Calculated properties

crystal	symmetry	system	theory	remark	result
LaZn2Al2	I4/mmm	substitutional mercury on the aluminum site (HgAl), 1 in 10	HSE06	-	density of states within about 0.4 eV of the Fermi energy 0.283 states/eV per atom
Sc5Si3	P6_3/mcm	substitutional nickel on the silicon site (NiSi), 1 in 12	PET-OMat-S (machine-learned potential)	-	substitutional energy 1.48 eV
Ba3Cu3Si2	R-3m	neutral Si vacancy, 32-atom cell, from the pure elements	HSE06	doubtful: it includes the strain energy of another functional's geometry	formation energy 2.50 eV
alpha-elemental tin	-	selenium at a substitutional site (SeSn), 1 in 32	PBEsol	doubtful: the average over energy may be far from the value at the Fermi level itself, and can even change the other way	density of states within about 0.4 eV of the Fermi energy 0.200 states/eV per atom
Y2Ni6Al3Tl	C2/m	-	PET-OMat-S (machine-learned potential)	-	bulk modulus B 117 GPa
CsCdZn3As3	Pmm2	Ga substituting for Zn (site 2 of 3), 1 in 12	PBEsol	doubtful	substitutional energy 0.16 eV
Ba2Ag4Ga3Al	C222	substitutional indium on the silver site (InAg) (site 1 of 3), 1 in 12	MS-PBEl	-	density of states within about 0.4 eV of the Fermi energy 0.530 states/eV per atom
CrSnO2	R-3m	-	MS-PBEl	-	density of states within about 0.4 eV of the Fermi energy 0.119 states/eV per atom; spin polarization P close to the Fermi level 0.33 %; maximum site-projected spin moment 2.898 μB
MgPd5Ag4 (1 1 0) surface	P4/mmm	6.7 Å film	vdW-DF-C09	doubtful: the cells may differ in a second way, such as a distortion that only some of them made, so their differences needn't come from the stated change	workfunction 4.77 eV
Sc3FeIn3Ge2 (10-10) surface	P-62m	6.1 Å film	PBEsol	-	surface energy per unit area 1.17 J m⁻²
Fr2CoF6	Fm-3m	substitutional cesium on the francium site (CsFr), 25% Cs	r²SCAN	-	total spin moment ms of the cell 9.999 μB; maximum site-projected spin moment 3.447 μB
ScMnCo2C	P2/m	-	r²SCAN	-	density of states within about 0.4 eV of the Fermi energy 0.647 states/eV per atom; spin polarization P close to the Fermi level -6.90 %; maximum site-projected spin moment 2.209 μB
indium monobismuthide (InBi)	I4/m	neutral hydrogen in an interstitial position (H_i), 24-atom cell, In-rich	LDA	-	formation energy 0.35 eV
Pd3Au3Cu2	Immm	-	EAM (force field)	without LO-TO splitting	highest phonon wavenumber at q = 0 (without LO–TO splitting) 199 cm⁻¹
Ta3NbW2Ru2	Pmm2	neutral tantalum vacancy (VTa) (site 2 of 3), 32-atom cell, from the pure elements	r2SCAN+SOC	doubtful: it includes the strain energy of another functional's geometry	formation energy 4.29 eV
Ta4AlS8	I-4m2	neutral sulfur vacancy (VS) (3-fold site), 26-atom cell, from the pure elements	PET-OMAD-S (machine-learned potential)	-	formation energy 3.73 eV